DFT results

At the r²SCAN, with independent particles level, Gd2AuBi4 [P-4m2] shows an extinction coefficient κ of the film at a wavelength of 193 nm of 1.96 and a film RI at 193 nm of 1.15. At the r²SCAN, with independent particles level, Mn3Co4Al [I4/mmm, no. 139] shows an extinction coefficient κ of the film at a wavelength of 193 nm of 1.78 and a film RI at 193 nm of 1.21. According to r²SCAN+U with the gap of HSE06, with independent particles, black dioptase (CuSiO3) has an extinction coefficient κ of the film at a wavelength of 193 nm of 0.28 and a film RI at 193 nm of 1.61. At the r²SCAN, with independent particles level, YCu2Sn2 [P4/nmm, no. 129] shows an extinction coefficient κ of the film at a wavelength of 193 nm of 2.20 and a film RI at 193 nm of 1.11. At the r²SCAN with the gap of HSE06, with independent particles level, Bi2O2Te [I4/mmm, no. 139] shows an extinction coefficient κ of the film at a wavelength of 193 nm of 2.06 and a film RI at 193 nm of 1.27. According to r²SCAN, with independent particles, BaIn2Ge2 [P-3m1, no. 164] has an extinction coefficient κ of the film at a wavelength of 193 nm of 2.00 and a film RI at 193 nm of 0.64. At the r²SCAN, with independent particles level, CsCl-type RuAl shows an extinction coefficient κ of the film at a wavelength of 193 nm of 0.81, a film RI at 193 nm of 2.34 and a thickness giving an optical density (OD) of 3 at a wavelength of 193 nm of 129 nm. At the r²SCAN, with independent particles level, Ru2Al3 [I4/mmm, no. 139] shows an extinction coefficient κ of the film at a wavelength of 193 nm of 2.16, a film RI at 193 nm of 2.60 and a thickness giving an optical density (OD) of 3 at a wavelength of 193 nm of 47 nm. According to r²SCAN with the gap of HSE06, with independent particles, rock-salt InN [Fm-3m, no. 225] has an extinction coefficient κ of the film at a wavelength of 193 nm of 2.72, a film RI at 193 nm of 2.78 and a thickness giving an optical density (OD) of 3 at a wavelength of 193 nm of 37 nm. According to r²SCAN, with independent particles, CrNiAs [P-62m, no. 189] has an extinction coefficient κ of the film at a wavelength of 193 nm of 2.06, a film RI at 193 nm of 1.90 and a thickness giving an optical density (OD) of 3 at a wavelength of 193 nm of 51 nm. According to r²SCAN, with independent particles, La4Cu2O [I4/mmm, no. 139] has an extinction coefficient κ of the film at a wavelength of 193 nm of 1.69 and a film RI at 193 nm of 1.13. At the r²SCAN, with independent particles level, XA-type Fe2CoSi shows an extinction coefficient κ of the film at a wavelength of 193 nm of 1.77 and a film RI at 193 nm of 2.22. According to r²SCAN, with independent particles, Sc2Bi [P4/nmm, no. 129] has an extinction coefficient κ of the film at a wavelength of 193 nm of 2.45 and a film RI at 193 nm of 1.51. At the r²SCAN, with independent particles level, Ba2PdGa7 [P-4m2, no. 115] shows an extinction coefficient κ of the film at a wavelength of 193 nm of 1.97 and a film RI at 193 nm of 0.84. According to r²SCAN+rVV10, with independent particles, La3BiO [Pm-3m, no. 221] has an extinction coefficient κ of the film at a wavelength of 193 nm of 1.87, a film RI at 193 nm of 1.01 and a thickness giving an optical density (OD) of 3 at a wavelength of 193 nm of 61 nm. At the r²SCAN, with independent particles level, Dy6TlSi2 [Immm] shows an extinction coefficient κ of the film at a wavelength of 193 nm of 2.02 and a film RI at 193 nm of 1.32.